compound  space group  system  method  remark  result
Pt4NiCuAl9  No. 1  V_Pt (q = 0) center (site 4 of 4), relative to the pure elements, supercell of 45 atoms  optB88-vdW  doubtful: it includes the strain energy of another functional's geometry  defect formation energy 3.39 eV
MoCo3Si5  No. 156  -  DFT (PBEsol)  -  bulk modulus 201 GPa
NbCu2(10-10) slab  No. 194  8.4 Å thick film  HSE06 hybrid DFT  -  calculated band gap 0.00 eV
HfPtSi2  Pmn21  neutral Hf-on-Pt antisite, 32-atom cell  r2SCAN meta-GGA  -  mean outward shift of the defect site's first shell of neighbours 0.083 Å
Rb2MgCdF6  No. 123  Cl_F center (next to 2 Cd), substituted fraction x = 1/18  DFT (PBEsol)  -  substitution energy 2.36 eV
Hf6GeAs2  No. 157  V_As (q = 0) center, 27-site supercell  DFT (PBEsol)  -  density of states within about 0.4 eV of the Fermi level 0.539 states/eV per atom
Ni3ZnN  No. 221  B_N center, substituted fraction x = 1/8  DFT-LDA  -  density of states within about 0.4 eV of the Fermi level 0.737 states/eV per atom
Mg4PdPtH8  No. 65  -  DFT (PBEsol)  doubtful: it relaxed to a cell whose proportions differ from the given one's by over 8%  energy of formation -0.29 eV/atom
RhCo  P4/mmm  (110) surface, 9.2 Å film  HSE06 hybrid DFT  doubtful: the run may have ended in a false, metastable or unconverged electronic or spin state  density of states within about 0.2 eV of the Fermi level 0.467 states/eV per atom; spin polarisation near the Fermi level -36.98 %; largest spin moment on one atom 2.483 μB
orthorhombic YAlO3  -  P_O center (4-fold site), doped with 4.17% phosphorus  r2SCAN+rVV10  -  net spin moment of the cell 1 μB; largest spin moment on one atom 0.378 μB
TaSn2S2Se4  No. 156  Cl_S center (next to 3 Ta), substituted fraction x = 1/8  optB88-vdW  doubtful: the average over energy may be far from the value at the Fermi level itself, and can even change the other way  density of states within about 0.4 eV of the Fermi level 0.241 states/eV per atom
IrNi5PtAg  No. 24  -  PET-OMat-S (machine-learned potential)  -  volume 12.8 Å³/atom
Ag2AlBO4(100) slab  No. 82  12.0 Å thick film  optPBE-vdW  doubtful: it includes the strain energy of another functional's geometry  surface energy 1.46 J/m2
Sc6ZrSe8  No. 139  V_Se (q = 0) center (5-fold site), relative to the pure elements, supercell of 30 atoms  DFT (PBEsol)  doubtful  defect formation energy 3.77 eV
CaRu2As2  I4/mmm  Sn substituting for As, 1 in 10  r2SCAN meta-GGA  -  density of states within about 0.4 eV of the Fermi level 0.341 states/eV per atom
SrLa2Cu6(10-10) slab  No. 191  19.1 Å thick film  HSE06 hybrid DFT  -  calculated band gap 0.00 eV
GeTiTe3  No. 148  2D sheet, 1L nanosheet  HSE06+D3(BJ)  -  largest spin moment on one atom 0.969 μB
ZnFePO5  No. 2  V_Fe (q = 0) center (site 2 of 2), 32-site supercell  HISS  -  calculated widest gap near the Fermi level 2.248 eV; calculated gap between filled and empty levels 2.248 eV; net spin moment of the cell 4 μB; largest spin moment on one atom 3.565 μB
Sr2PdGa10  No. 139  -  r2SCAN+rVV10  doubtful  density of states within about 0.4 eV of the Fermi level 0.250 states/eV per atom
rutile-type RuO2  -  Co_Ru center, doped with 12.5% cobalt  r2SCAN meta-GGA  -  lattice constant a 4.457 Å; lattice constant c 3.072 Å; mean distance from the doped site to its 6 nearest neighbours 1.918 Å; change in volume per atom -2.109 %
MnFe3Co(010) slab  No. 8  7.9 Å thick film  r2SCAN meta-GGA  doubtful  surface energy 2.35 J/m2
Ir2Ga  No. 10  V_Ga (q = 0) center, 24-site supercell  SOGGA  -  density of states within about 0.4 eV of the Fermi level 0.743 states/eV per atom
Y3PtPd2In3  P31m  neutral Pd vacancy, 27-atom cell, from the pure elements  SevenNet-l3i5 (machine-learned potential)  -  defect formation energy 1.85 eV
AgAu3Sn  No. 15  V_Ag (q = 0) center, 30-site supercell  r2SCAN meta-GGA  doubtful: this method may have relaxed the cell to another structure than the given one  density of states within about 0.4 eV of the Fermi level 0.292 states/eV per atom
BaSr3Cu2Si4O14  No. 8  -  HSE06 hybrid DFT  -  shear modulus (Hill average) 44.64 GPa; Young's modulus (Hill average) 115.5 GPa; largest spin moment on one atom 0.786 μB; energy of mixing from Ba2CuSi2O7 and Sr2CuSi2O7 in the P-421m structure 0.063 meV/atom; Poisson's ratio (Hill average) 0.294; longitudinal speed of sound in a polycrystal 6.041 km/s
Y2ScRh3  Cmmm  (010) surface, 14.1 Å film  HISS  doubtful  density of states within about 0.2 eV of the Fermi level 0.474 states/eV per atom
Sc4ZrNi2Bi  No. 69  Pb_Bi center, substituted fraction x = 1/4  r2SCAN+SOC  doubtful: it includes the strain energy of another functional's geometry  substitution energy 0.30 eV
MgCd6ZnSe8  No. 119  V_Se (q = 0) center (next to 3 Cd and 1 Mg), 32-site supercell  WC  -  calculated widest gap near the Fermi level 1.313 eV; calculated gap between filled and empty levels 1.313 eV
VBiO3  No. 62  -  DFT (PBEsol)  -  net moment 0.40 μB/atom
Ir2In5  No. 15  -  HSE06 hybrid DFT  -  density of states within about 0.4 eV of the Fermi level 0.217 states/eV per atom
Ti5Sb3  -  (101)-oriented film, roughly 7 angstroms thick  DFT (PBEsol)  -  density of states within about 0.2 eV of the Fermi level 1.122 states/eV per atom
Ca5SbP2  No. 69  C_P center, substituted fraction x = 1/8  DFT (PBEsol)  -  substitution energy 4.10 eV